Simulation summary

## Ca2LaPt2PdPb3 (#38)
PBEsol results
remark: doubtful: the result may have an error that comes from the set-up or the analysis
avg. 1NN shell distance (Pb site): 3.077 Å

## Pb4SSe2Te (#160)
r2SCAN results
remark: doubtful: the result may have an error that comes from the set-up or the analysis
avg. 1NN shell distance (Pb site): 3.094 Å